| Compound | System | Method | Remark | Shift in adsorption energy vs. the clean surface (positive if weaker) [eV] |
|---|---|---|---|---|
| Mo((CH3)3CN)2(N(CH3)2)2 adsorbed on Mo(110) precovered with 9.1 NH per nm² | 1.75 nm² cell | rev-vdW-DF2 | this method missed its lab check on clean surfaces; it may split as it lands; it binds differently on the clean surface | 3.64 |
| H2 adsorbed on Rh(111) precovered with 2.5 (Cp) per nm² | 1.57 nm² cell | rev-vdW-DF2 | this method missed its lab check on clean surfaces; an adsorbed state may be short-lived; it may split as it lands; the clean surface's cell may differ in width | 0.24 |
| CH2OH adsorbed on Ru(0001) precovered with 1.3 PhEt per nm² | 1.59 nm² cell, PhEt: ethylbenzene | r2SCAN+rVV10//rev-vdW-DF2 | the same calculation in rev-vdW-DF2 missed its lab check on clean surfaces; the clean surface's cell may differ in width | 0.07 |
| NH2NH adsorbed on the MeCp-precovered Ir(111) surface (1.2 MeCp/nm²) | A = 1.61 nm² | rev-vdW-DF2 | this method missed its lab check on clean surfaces; the clean surface's cell may differ in width | 0.33 |